Crystal; Symmetry; Method; Result; experiment
SrAuIn2; Cmcm, orthorhombic; DFT-r2SCAN; "real part of the dielectric function at 633 nm -0.72; imaginary dielectric function ε2(633 nm) 19"; -
Cd4Te3O11(TeO3); P-1, triclinic; DFT-r2SCAN; "average net Bader charge per Cd atom 1.40 e; average net Bader charge per Te atom 2.91 e; average net Bader charge per O atom -1.23 e"; -
Fr3Pu2Cl8; P-1, triclinic; r2SCAN+U; magnetic polarization J 0.24 T; -
Cu5Ga; C2/m; DFT-r2SCAN; "hyperbolic spectral bandwidth Δ(ħω) 0.00 eV; ⟨ε2^inter⟩ (800–2500 nm) 15"; -
Ba2PuTaO6; Fm-3m, cubic; DFT-r2SCAN; net magnetization 0.50 Bohr magnetons per atom; -
HfRuAl; Cmcm, orthorhombic; DFT-r2SCAN; "N(EF) with SOC 0.52 per eV per atom; E_coh with spin-orbit coupling 5.93 eV/atom"; -
Ca2Rh3O8; C2/m; DFT-r2SCAN; elastic tensor component C46 1.5 GPa; -
La3AuGeS7; P63, hexagonal; DFT-r2SCAN; "hydrostatic pressure coefficient of the energy gap -23.9 meV/GPa; calculated volumetric deformation potential of the energy gap 1.58 eV; calculated hydrostatic deformation potential of the lowest direct gap (dE/d ln V) 1.61 eV; bulk modulus 66.0 GPa"; -
Sc6Co5Cu; Immm, orthorhombic; DFT-r2SCAN; "Sc 3d partial density of states at the Fermi level per eV per Sc atom 0.36; Co 3d partial density of states at the Fermi level per eV per Co atom 0.17; Cu 3d partial density of states at the Fermi level per eV per Cu atom 0.075"; -
MoCoGe; Pnma, orthorhombic; DFT-r2SCAN; "average net Bader charge per Mo atom 0.66 e; average net Bader charge per Co atom -0.25 e; average net Bader charge per Ge atom -0.41 e"; -
Sr5Ta4O15; P-3m1; DFT-HSE06; calculated energy gap 4.48 eV; band gap = 4.75 eV (hexagonal, powder)
BaMg4AgZn2; R-3m, rhombohedral; DFT-r2SCAN; "Mg–Ag nearest-neighbor distance 2.67 Å; Mg–Zn nearest-neighbor distance 2.73 Å; Ba–Mg nearest-neighbor distance 3.66 Å"; -